compound & symmetry & functional & result \\
\hline
cubic Ti$_{3}$Ga & Pm$\bar{3}$n, #223 & r2SCAN & D(E) averaged from about 0.2 eV below to about 0.2 eV above E$_{F}$ 1.198 states/eV per atom; Voigt–Reuss–Hill shear modulus 69.33 GPa; E$_{Hill}$ 175.2 GPa; elastic modulus C$_{11}$ 222.6 GPa; elastic modulus C$_{12}$ 73.98 GPa; elastic modulus C$_{44}$ 66.20 GPa \\
orthorhombic PtCu & Pmma, #51 & AM05 & D(E) averaged from about 0.2 eV below to about 0.2 eV above E$_{F}$ 0.952 states/eV per atom; mean Fermi velocity ⟨v$_{F}$⟩ 3.099 10⁵ m/s \\
orthorhombic Mg$_{2}$CuZnO$_{4}$ & Pmm2, #25 & rVV10 & D(E) averaged from about 0.2 eV below to about 0.2 eV above E$_{F}$ 0.101 states/eV per atom \\
Nb2MoPt & Fm-3m & PBEsol & D(E) averaged from about 0.2 eV below to about 0.2 eV above E$_{F}$ 1.230 states/eV per atom; mean Fermi velocity ⟨v$_{F}$⟩ 3.475 10⁵ m/s; Voigt–Reuss–Hill shear modulus 48.90 GPa; E$_{Hill}$ 137.2 GPa; elastic modulus C$_{11}$ 260.2 GPa; elastic modulus C$_{12}$ 224.8 GPa \\